Simulation summary

| formula | system | method | remark | result |
|---|---|---|---|---|
| regular Si-O bond near the interface of nitrided SiO2 on Si(001) | 0.9 Å into the amorphous SiO2 from interface 1, total charge 0, reaction: among the atoms of Si-O + H2, a step that breaks H-H and forms Si-H and O-H | RPBE | one path at one site in one model; a more direct path may be much lower; a higher saddle may be missing; not checked against measurements | apparent activation energy relative to the separated neutral site and gas-phase H2 3.07 eV |
| O vacancy in the vicinity of the a-InGaZn4O7/a-HfO2 interface | 0.9 Å into the amorphous InGaZn4O7 from interface 2, total charge 0, reaction: the O vacancy + H2 → 2 H on its cations | r2SCAN+rVV10 | one path at one site in one model; more than one step, with one saddle converged; not checked against measurements | apparent activation energy relative to the separated neutral site and gas-phase H2 0.91 eV |
| O vacancy near the amorphous SiO2/amorphous InGaZnO4 interface (model 2) | 6.4 Å into the amorphous InGaZnO4 from interface 2, total charge 0, reaction: the O vacancy + H2 → 2 H on its cations | r2SCAN+rVV10 | one path at one site in one model; not checked against measurements | apparent activation energy relative to the separated neutral site and gas-phase H2 1.56 eV; energy of the final state with respect to the neutral site plus free H2 0.35 eV |